[optB88-vdW//rev-vdW-DF2] reaction SiH2OC(CH3)(CHC(CH3)(O))* → SiHOC(CH3)(CHC(CH3)(O))* + H* on Sc/Si-terminated ScSi(010) (axes c < a < b) (remark: the same calculation in rev-vdW-DF2 missed its lab check; the program warned about an electronic state; the barrier may be too low, as DFT didn't follow the whole path): Ea from the adsorbed reactant = 0.48 eV
[r2SCAN+rVV10] NH3/InP(110) adsorption system with a bare substrate, 0.68 intact molecules per nm²: deformation energy of the substrate = 0.11 eV, adsorbate deformation energy = 0.01 eV, adsorbate-surface interaction energy relative to the deformed fragments = -1.39 eV, non-local dispersion part of the adsorption energy = -0.13 eV, ΔZPE of adsorption = 0.11 eV, maximum adsorbate vibrational wavenumber (harmonic approximation) = 3548 1/cm
[rev-vdW-DF2] surface reaction Al(C2H5)(acac)(ads) → Al(C2H5)(ads) + acac(ads) on Al/Ir-terminated IrAl(110), acac: acetylacetonate (remark: this method missed its lab check; the saddle has no imaginary mode on a rigid slab; the surface itself rearranges; a much lower path may exist): Ea from the adsorbed reactant = 1.38 eV
[ωB97M-V//ωB97X-D3(BJ)] removal of one neutral bromine atom from SiFClBr2⁺ in vacuum to leave SiFClBr⁺ (remark: not checked against measurements): ΔE_diss(0 K) = 1.24 eV
[ωB97X-D3(BJ)] gaseous SiEtF2⁺, singlet, cation of: ethyldifluorosilicon: Hirshfeld charge on Si = 0.92 e, ethyl group Hirshfeld charge q(Et) = 0.26 e, partial charge per F atom (Hirshfeld) = -0.09 e
[scalar-relativistic Hartree-Fock] isolated neutral B–Nb atom pair, lowest-lying state found, measured from the free-atom dissociation limit (remark: not checked against measurements): interaction potential at an internuclear distance of 0.4 Å = 861.8 eV, interaction potential at an internuclear distance of 0.45 Å = 623.9 eV, interaction potential at an internuclear distance of 0.5 Å = 463.1 eV, interaction potential at an internuclear distance of 0.6 Å = 270.7 eV, interaction potential at an internuclear distance of 0.7 Å = 164.4 eV, interaction potential at an internuclear distance of 0.8 Å = 99.86 eV
[scalar-relativistic ωB97M-V] isolated neutral Al–Mo atom pair, lowest-lying state found, measured from the free-atom dissociation limit (remark: not checked against measurements): interaction potential at an internuclear distance of 0.2 Å = 10088.1 eV, interaction potential at an internuclear distance of 0.25 Å = 6192.5 eV, interaction potential at an internuclear distance of 0.3 Å = 4037.4 eV, interaction potential at an internuclear distance of 0.35 Å = 2782.4 eV, interaction potential at an internuclear distance of 0.4 Å = 2003.3 eV, interaction potential at an internuclear distance of 0.45 Å = 1467.2 eV
[r2SCAN+rVV10] OH-terminated amorphous SiO2 (4.1 OH nm⁻²), reaction [C2F3O2]* + HfCl4 → Cl* + [C2F3O2]HfCl3 at a full inhibitor layer of CF3COOH (bound by CF3COOH + OH* → C2O2F3* + H2O; 3.4 per nm²), less one molecule per cell,, slab cell with a surface area of 1.45 nm² (remark: one patch of a glass that a learned potential made; the slab has a lower form): Bader charge on the reacting Si atom in the transition state = 3.25 e, Bader charge on the reacting O atom in the transition state = -1.33 e, Bader charge on the reacting Hf atom in the transition state = 2.49 e, Bader charge on the reacting Cl atom in the transition state = -0.71 e
[ωB97M-V//ωB97X-D3(BJ)] unimolecular decomposition of gaseous Sb(NH2)⁺ to NH2⁺ and atomic antimony (remark: not checked against measurements): ΔE_diss(0 K) = 6.18 eV
[r2SCAN+rVV10] Ir(111) surface with a 1/4 ML (2×2) oxygen overlayer in fcc hollow sites, surface Ir atom (bonded to 9 Ir; 1.3 Å below the surface's top heavy atom; one of 4 alike): lower end of the Ir–Ir bond-length range = 2.68 Å, length of the longest iridium–iridium bond = 2.71 Å
[PBEsol] single Cu atom adsorbed on the Rh(111) surface at 1/4 ML Cl coverage (remark: the adatom is metastable, as it's lower once it enters or rearranges the surface; the added element's arrangement is assumed): nearest-neighbor Cl distance at the lowest-energy site = 2.13 Å, had at the global-minimum site (zero at the clean surface's outermost atom) = 0.36 Å, Bader charge in the ground-state adsorption site = 0.53 e, adatom local spin magnetic moment, magnitude, by Hirshfeld analysis at the energetically most favourable site = 0.00 μB
[ωB97M-V//ωB97X-D3(BJ)] gas-phase dissociation MoCp⁻ → Mo⁻ + Cp (remark: not checked against measurements): ΔE_diss(0 K) = 2.70 eV